| formula | case | functional | remark | result |
|---|---|---|---|---|
| amorphous SiO2 with a surface OH concentration of 4.1 per nm² | reaction O-H* + (O)2Zr(NMe2)2* → (O)3Zr(NMe2)* + HNMe2 (later ligand exchange; following O-H* + Zr(NMe2)4 → O-Zr(NMe2)3* + HNMe2 and then O-H* + O-Zr(NMe2)3* → (O)2Zr(NMe2)2* + HNMe2; the grafted Zr is bonded to two O of the surface), 1.45 nm² surface cell | r²SCAN+rVV10 | may be largely strain; one patch of a glass that a learned potential made | ΔZPE of reaction (to separated products) 0.01 eV |
| the gas-phase ligand exchange ZrF4 + SiH3N(CH3)2 → Zr(N(CH3)2)F3 + SiH3F | - | collision-limit rate theory on CCSD(T)//ωB97X-D3(BJ) | not checked against measurements; no saddle was found, and the real rate may be far lower; a second search found a slower path, over a saddle | base-10 logarithm of an upper limit to the limiting high-pressure rate constant k∞ in cm³ molecule⁻¹ s⁻¹ at 100 °C -11.3; base-10 logarithm of an upper limit to the limiting high-pressure rate constant k∞ in cm³ molecule⁻¹ s⁻¹ at 200 °C -10.9; base-10 logarithm of an upper limit to the limiting high-pressure rate constant k∞ in cm³ molecule⁻¹ s⁻¹ at 300 °C -10.6; base-10 logarithm of an upper limit to the limiting high-pressure rate constant k∞ in cm³ molecule⁻¹ s⁻¹ at 400 °C -10.4 |